| crystal | symmetry | case | functional | remark | result | observed |
|---|---|---|---|---|---|---|
| Al(iPr)3 adsorbed on hydroxylated α-Al2O3(0001), with 15.3 bridging OH per nm² | - | coverage 0.73 per nm², intact | r2SCAN+rVV10 | - | shortest Al-O bond length between adsorbate and surface 1.96 Å; largest Al-C bond length change, adsorbed minus free molecule 0.065 Å; largest change in C-C bond length on adsorption 0.010 Å | - |
| elementary step Rh(C2H5)F5* + * → RhF5* + C2H5* on Rh(111) | - | - | rev-vdW-DF2 | this method puts whole depositions too far uphill | reaction energy with each species adsorbed separately -0.42 eV | - |
| O occupying an interstitial site at the (101) twin boundary of C54-structured TiSi2 | - | 1.24 solute atoms per nm², with a the shortest axis and c the longest | RPBE | not checked against measurements | segregation energy at the most favorable site relative to the corresponding bulk TiSi2 site, negative if segregating -0.39 eV | - |
| (2×1)-reconstructed Si(100) surface with each dimer atom capped by a single H | - | etch step H2O2(g) → H2O (near the surface, with no covalent bond to it) + O (on the site's own Si and its neighbour Si), with the surface's Si-Si parted (the first reaction of H2O2 near the Si-O back bond of (*O)(*Si)(*SiH)SiH; O inserted in one of its back bonds), 1.18 nm² cell | transition-state theory on HSE06-D3(BJ)//r2SCAN+rVV10 with a ωB97M-V cluster correction | r2SCAN+rVV10 missed its lab check on barriers; another bond may react more easily | log10 of the rate of passage through the TS in s⁻¹ per free site from the gas-phase reactant at 1 Torr and 25 °C -11.9; log10 of the rate of passage through the TS in s⁻¹ per free site from the gas-phase reactant at 1 Torr and 250 °C -5.8; log10 of the rate of passage through the TS in s⁻¹ per free site from the gas-phase reactant at 1 Torr and 600 °C -2.3; log10 of the rate constant in s⁻¹ for passage from the adsorbed state through the TS at 25 °C -6.5; log10 of the rate constant in s⁻¹ for passage from the adsorbed state through the TS at 250 °C 1.6; log10 of the rate constant in s⁻¹ for passage from the adsorbed state through the TS at 600 °C 6.0 | - |
| tetragonal Mo2N | I4_1/amd | freestanding 0.37-nm-thick (101)-oriented thin film, 6 atomic layers, both faces Mo-terminated and cut 0.94 Å above the next Mo/N layer | RPBE on rescaled r2SCAN geometries | not checked against measurements | per-atom excess energy E_exc vs. bulk (0 K) 1.016 eV/atom; surface excess energy based on nominal area at 0 K 2.52 J m⁻² | - |
| rock-salt ZrN | Fm-3m | - | DFT (PBEsol) | - | unit-cell parameter a 4.552 Å | a = 4.62 Å (NaCl type (B1)) |
| bare W(110) | - | reaction HfCp(NMe2)3 → Hf(C5H5)(NMe2)2* + NMe2* (HfCp(NMe2)3 = (cyclopentadienyl)tris(dimethylamido)hafnium) at a full inhibitor layer of (dimethylamino)trimethylsilane (bound by SiMe3(NMe2) → SiC5H14N* + ½ H2; 2.0 per nm²), 1.48 nm² cell, gas at 10 Pa | transition-state theory on r2SCAN+rVV10 | not checked against measurements; from a constrained structure, not a true saddle; the final products' energy is unknown; the inhibitors move aside, over an unknown barrier; with estimated vibrations | log10 of the net turnover frequency in s⁻¹ at 150 °C, neglecting competing reactions -33.4; log10 of the net turnover frequency in s⁻¹ at 250 °C, neglecting competing reactions -28.4; log10 of the net turnover frequency in s⁻¹ at 350 °C, neglecting competing reactions -25.0 | - |
| gaseous Fe(CO)2(NO) | - | name: dicarbonyl(nitrosyl)iron | r2SCAN-D4//ωB97X-D3(BJ) | not checked against measurements; a ground state's spin is unsure; not a one-electron transition, so may not be a spectrum's first strong band | anion VDE 2.15 eV | - |
| amorphous InGaZnO4 (a-InGaZnO4) | - | O atom (bonded to 3 Ga; 3.95 Å from the defect) at an O vacancy holding one H (charge +1; as H on metal; the missing O was bonded to 1 In and 2 Zn; nearest metals Zn at 2.0 Å, In at 2.1 Å, Zn at 2.3 Å, Ga at 2.8 Å and Ga at 3.0 Å) | LAK on r2SCAN geometries | such values missed their lab check; a learned potential made the glass | ¹⁷O C_Q 4.87 MHz | - |
| Mn at the Ru(0001)/TiN(111) coincidence interface with Ti-terminated TiN | - | one solute atom per 1.01 nm², matched at 16:13 surface cells, rotated by 13.9°, TiN strained by 0.3% and 0.3% | DFT (r2SCAN) | not checked against measurements; an idealized interface, with no sites tried inside the TiN | E_seg,min (from a bulk Ru substitutional site, negative if bound) -0.12 eV | - |
| hydroxylated m-HfO2(-111) with terminal and bridging OH coverages of 2.3 and 2.3 nm⁻² | - | C atom (bonded to 2 H, N and C; one of 4 alike) of intact adsorbed Hf(NEtMe)4, coverage 0.76 per nm² | HSE06 ΔSCF on r2SCAN+rVV10 geometries | its lab check passed, but had no case like this | carbon 1s ionisation energy referred to the adsorbate-free surface's vacuum level after calibration against a single measured line 290.25 eV | - |
| bare (100) face of MgO | - | Cl atom (bonded to Zr, and to Mg of the surface; one of 4 alike) of intact adsorbed ZrCl4, coverage 0.71 per nm² | HSE06 ΔSCF on r2SCAN+rVV10 geometries | not checked against measurements; a bond of the surface opens | Cl 2p3/2 XPS chemical shift referenced to the Cl atom bonded to Zr in the free ZrCl4 molecule -2.61 eV | - |
| densified amorphous SiO2 network | - | one H2O molecule, at one cell's bottleneck, in a ring of 10 Si and 10 O atoms, centred 1.91 Å from the nearest atom of the undisturbed glass, closest contact H to O 1.69 Å | transition-state theory on r2SCAN+rVV10 | not checked against measurements; the glass is a bond-switching model; uncertain by an order of magnitude or more; a real film may be far more permeable | log₁₀[P/(mol m⁻¹ s⁻¹ Pa⁻¹)] (that cell, dilute gas, 200 °C) -22.3; log₁₀[P/(mol m⁻¹ s⁻¹ Pa⁻¹)] (that cell, dilute gas, 400 °C) -20.3; log₁₀[P/(mol m⁻¹ s⁻¹ Pa⁻¹)] (that cell, dilute gas, 900 °C) -18.2 | - |
| gas-phase dissociative electron attachment e⁻ + HNEtMe → CH3NHCHCH3⁻ + H | - | parent molecule: ethylmethylamine | r2SCAN-D4//ωB97X-D3(BJ) | not checked against measurements | thermochemical threshold at 0 K 4.15 eV | - |
| gas-phase reaction GeMe3(iBu) → GeHMe3 + Me2C=CH2 | - | - | ωB97M-V//PBE0-D3(BJ) | not checked against measurements | ΔH^‡(298 K), single step 355.8 kJ/mol; ΔG‡ (298 K, 1 bar), one step 358 kJ/mol; ΔG‡ (500 K, 1 bar), one step 360 kJ/mol; ΔG‡ (700 K, 1 bar), one step 360 kJ/mol | - |
| Si dangling-bond defect of the N_2O≡Si type near the interface of Si2N2O on Si(001) | - | 3.5 Å into the amorphous Si2N2O from interface 1, total charge 0, reaction: Si-H + H′2 → Si-H′ + HH′ | RPBE | one path at one site in one model; not checked against measurements | initial-state energy relative to the isolated neutral passivated site and gas-phase H2 1.17 eV; transition-state energy E_TS referenced to the isolated neutral passivated dangling bond and H2(g) 3.05 eV; energy of the final configuration relative to an isolated uncharged passivated centre and one H2 molecule in vacuum 0.54 eV | - |
| HN(CH3)2 on Al/Rh-terminated RhAl(110) | - | - | detailed balance with unit sticking on rev-vdW-DF2 | this method missed its lab check on binding energies | log10(k_des/s⁻¹) at 200 °C 5.9; log10(k_des/s⁻¹) at 300 °C 7.8; log10(k_des/s⁻¹) at 400 °C 9.1 | - |
| gas-phase abstraction Ru(PhEt)(chd) + CH3 → Ru(cyclo[C(CH2CH2)CHCHCHCHCH])(chd) + CH4 | - | PhEt: ethylbenzene, chd: 1,3-cyclohexadiene | ωB97M-V//ωB97X-D3(BJ) | this method missed its lab check on activation energies | ΔH‡ (298 K, doublet path, vs. separated reactants) 54.7 kJ/mol | - |
| amorphous In-Ga-Zn oxide (In:Ga:Zn = 1:3:2) | - | O atom (bonded to 2 In and 1 Ga; 2.66 Å from the defect) at an O vacancy holding two H (charge +2; as one H on metal and a hydroxyl; the missing O was bonded to 2 Ga and 1 Zn; nearest metals Ga at 1.7 Å, Zn at 1.9 Å, Ga at 2.5 Å, Ga at 3.1 Å and In at 3.5 Å) | DFT (r2SCAN) | such values missed their lab check; a learned potential made the glass | ¹⁷O C_Q 4.61 MHz; EFG tensor asymmetry 0.60 | - |
| La-doped wurtzite AlN with La on 8.33% of cation sites | - | (0001) film at +1% biaxial strain, one quasi-random Al44La4N48 cell, uniform polarization reversal through the layered hexagonal structure | DFT (r2SCAN) | the same calculation in r2SCAN+rVV10 missed its lab check; real films switch at far lower fields | intrinsic coercive field from the maximum slope of the switching path, forward 32.6 MV/cm; intrinsic coercive field for backward switching, from the steepest slope of the energy path 32.1 MV/cm | - |
| isolated Li⁰–W⁰ atom pair | - | lowest electronic state found, spin-unrestricted | scalar-relativistic r2SCAN | - | N↑ − N↓ at 0.125 Å separation 3; N↑ − N↓ at 0.15 Å separation 3; N↑ − N↓ at 0.2 Å separation 3; N↑ − N↓ at 0.25 Å separation 3; N↑ − N↓ at 0.3 Å separation 3; N↑ − N↓ at 0.35 Å separation 3 | - |
| Si0.5Ge0.5(100)-(2×1), with one H on each dimer atom | - | C atom (in C9H24HfN3; bonded to 3 H and N; one of 3 alike) of the adsorbed product of the step Si-H* + Hf(NEtMe)4 → Si-Hf(NEtMe)3* + HNEtMe, coverage 0.82 per nm² | r2SCAN ΔSCF on r2SCAN+rVV10 geometries | its lab check passed, but had no case like this; one random arrangement of the alloy; the product may have lower forms | carbon 1s ionisation energy referred to the adsorbate-free surface's vacuum level after calibration against a single measured line 290.29 eV | - |
| cyclopentadienyl (Cp) adlayer on Mo(110) | - | 1.12 nm² cell | rev-vdW-DF2 | not checked against measurements | average formation energy per adsorbate at a coverage of 0.9 nm⁻², relative to gas-phase CH4 and H2 3.50 eV; average formation energy per adsorbate at a coverage of 1.8 nm⁻², relative to gas-phase CH4 and H2 3.51 eV; average formation energy per adsorbate at a coverage of 2.7 nm⁻², relative to gas-phase CH4 and H2 3.58 eV; average formation energy per adsorbate at a coverage of 3.6 nm⁻², relative to gas-phase CH4 and H2 3.65 eV | - |
| interstitial H in non-crystalline In-Zn oxide of metal ratio In:Zn = 1:5 | - | mean over sites | DD-PBE0 | a learned potential made the glass; not checked against measurements; leaves out levels buried in the valence band, so may be too shallow; some of its traps are shallow in r2SCAN, and may ionise in a larger cell | filled Kohn-Sham defect level relative to the conduction band minimum (charge -1, as a hydroxyl beside two trapped electrons) -1.22 eV | - |